Computed values

reaction SiCH3* → CH3* + Si* on Si-terminated tetragonal WSi2(112) / optB88-vdW//rev-vdW-DF2 (remark: not checked against measurements) / ΔE_rxn (species adsorbed separately) -0.36 eV
reaction Rh(hfac)(CO)2* → Rh(hfac)(CO)* + CO* on Rh(211), hfac: hexafluoroacetylacetonate / r2SCAN+rVV10//rev-vdW-DF2 (remark: this method puts whole depositions too far uphill; the slab's lower magnetic state isn't used) / ΔE_rxn (species adsorbed separately) -0.47 eV